[r2SCAN] BaNb2V2O11 [R-3m]: energy above hull (E_hull) = 0.0 meV/atom, cohesive energy per atom = 6.35 eV atom⁻¹, theoretical density = 3.96 g/cc
[r2SCAN] Sc0.125Y0.875VO4 [I41/amd], statistically disordered mixed crystal: mixing energy = 4.3 meV/atom, enthalpic interaction parameter = 0.234 eV per shared site, theoretical density = 4.19 g/cc, volume in excess of the Vegard's law prediction = 0.0 %
[DD-RSH-CAM] wurtz-stannite Cu2ZnSiS4, point defect V_S, 4b site (0.24, 0.83, 0.87) (remark: further charges may be stable): (2+/0) thermodynamic transition level above the valence band edge = 0.67 eV, (2+/0) thermodynamic transition level below the conduction band edge = 2.63 eV, (0/−) thermodynamic transition level above the valence band edge = 2.14 eV, (0/−) thermodynamic transition level below the conduction band edge = 1.16 eV, (−/2−) thermodynamic transition level above the valence band edge = 2.60 eV, (−/2−) thermodynamic transition level below the conduction band edge = 0.69 eV
[r2SCAN] monoclinic Bi2O3, (10-1) surface, Bi (out of BiO) termination above O (out of BiO) and Bi, from the bulk band edges: VBM depth below vacuum = 4.95 eV
[HSE06] monoclinic SbSe2 [C2/m]: theoretical monolayer band gap = 1.69 eV
[HSE06] tetragonal hafnium oxide HfO2 [P42/nmc], (101) surface, O termination above O and 2 Hf, from the bulk band edges: CBM depth below vacuum = 1.86 eV [lab value: HfO2 (phase not stated): electron affinity = 2.5 eV]
[r2SCAN] monoclinic barium tin fluoride Ba2SnF8 [C2/m], (110) surface, F termination above Ba, from the bulk band edges: VBM depth below vacuum = 7.42 eV
[r2SCAN] orthorhombic zirconium chromium silicide Zr2Cr4Si5 [Ibam], (110) surface, Si termination above Si and, on the other side, Si termination above Si and 3 Cr: average surface formation energy = 1.82 J/m2, average isotropic surface stress (positive = tensile) = 1.1 N/m